{"formula": "hafnium(III) nitride", "sg": "No. 225", "case": "C trapped at a vacancy of N, C adjacent to 6 Hf", "xc": "DFT (r2SCAN)", "shortest C-Hf distance [Å]": 2.24, "distance of C from the nearest ideal N site (a vacated one) [Å]": 0.00}